With DFT (PBEsol), we obtain for tetragonal silver metaborate (space group I-42d) (remark: doubtful) a hole mass (harmonic mean over directions) of 2.328 m_e.
Calculations on trigonal ordered InTe0.5Se0.5 (space group P-3m1) with TASK yield a hole mass (harmonic mean over directions) of 0.311 m_e.
Calculations on orthorhombic scandium arsenate (space group Cmcm) with GAM (remark: doubtful) yield a hole mass (harmonic mean over directions) of 3.066 m_e.
With HSE06+D3(BJ), we obtain for monoclinic ThSe2Cl2 (space group C2/m) (remark: doubtful) a hole mass (harmonic mean over directions) of 1.115 m_e.
Calculations on a two-dimensional crystal of monoclinic PtSn2ZrSe8 (space group C2) (thickness of 2 layers) with r2SCAN+rVV10 yield a hole mass (harmonic mean over directions) of 0.632 m_e.
With r2SCAN+SOC, we obtain for InGaS2 (space group C2/c) a hole mass (harmonic mean over directions) of 0.637 m_e.
With DFT (PBEsol), we obtain for monoclinic magnesium metavanadate (space group C2/m) a hole mass (harmonic mean over directions) of 3.374 m_e, a Poisson's ratio (Hill average) of 0.217, a longitudinal speed of sound in a polycrystal of 4.895 km/s, a transverse speed of sound in a polycrystal of 2.943 km/s and an elastic Debye temperature of 410.4 K.
With r2SCAN meta-GGA, we obtain for monoclinic ordered Hg0.5Zn0.5Se (space group Cm) a hole mass (harmonic mean over directions) of 0.111 m_e.
Calculations on Li4CuNBr2 (space group Immm) with HISS+SOC (remark: doubtful) yield a hole mass (harmonic mean over directions) of 1.181 m_e.
Calculations on MgAlGaSe2Te2 (space group C2) with r2SCAN meta-GGA (remark: doubtful) yield a hole mass (harmonic mean over directions) of 0.406 m_e.
With optB88-vdW, we obtain for a two-dimensional crystal of epsilon-indium monoselenide (thickness of 2 layers) a hole mass (harmonic mean over directions) of 2.353 m_e.
With HISS, we obtain for rhombohedral PtMn3S8 (space group R-3m) a hole mass (harmonic mean over directions) of 1.046 m_e and a largest spin moment on one atom of 3.552 μB.
Calculations on rhombohedral bismuth(III) telluride with rev-vdW-DF2 (remark: doubtful: the gap is so narrow that the bands may be inverted) yield a hole mass (harmonic mean over directions) of 0.084 m_e. Measurements on it find a hole mass of 0.21 m_e (300 K).
With r2SCAN+rVV10, we obtain for monoclinic copper(II) hexafluorozirconate (space group C2/m) (remark: doubtful) a hole mass (harmonic mean over directions) of 2.360 m_e.
Calculations on monoclinic Zn2SiF8 (space group C2/m) with DFT (PBEsol) (remark: doubtful) yield a hole mass (harmonic mean over directions) of 2.742 m_e.
Calculations on a two-dimensional crystal of triclinic CuAsO2 (space group P-1) (thickness of 3 layers) with LDA+U yield a hole mass (harmonic mean over directions) of 1.172 m_e.